Benchmark for ScPdSn (P-62m)

Lattice constant c. Calculations give 3.589 Å with r2SCAN meta-GGA. Measurements give 3.62 Å (Fe2P type).

Lattice constant a. Calculations give 7.497 Å with r2SCAN meta-GGA. Experiment gives 7.471 Å (Fe2P type).